amorphous InGaZnO4, H atom (neighbours Zn at 1.75 Å (which has 3 O), In at 2.10 Å (5 O); nearest O at 2.62 and 2.79 Å) at interstitial H (charge -1; as H on metal; nearest metals Zn at 1.7 Å, In at 2.1 Å, Zn at 2.9 Å, Ga at 3.0 Å and In at 3.2 Å) / LAK on r2SCAN geometries (remark: such values missed their lab check, which had only other elements; a learned potential made the glass; usually not the lowest form at this charge; includes a lasting rearrangement of the glass; the sign means little, as η is near 1) / electric quadrupole coupling constant C_Q of the ²H nucleus: 0.029 MHz / EFG tensor asymmetry: 0.92